Q: What does harmonic transition-state theory on rev-vdW-DF2 give for SiF2CH3* → SiFCH3* + F* on the Si-terminated tetragonal WSi2(112) surface (remark: this method missed its lab check on barriers; no saddle, as the path falls straight to the products)?
A: The lg(k_fwd/s⁻¹) at 200 °C is 9.2, the lg(k_fwd/s⁻¹) at 300 °C is 9.7, the lg(k_fwd/s⁻¹) at 400 °C is 10.1 and the log₁₀(k_−1/s⁻¹), reverse step, per site with θ = 1 for each reacting adsorbate, T = 300 °C is 8.4.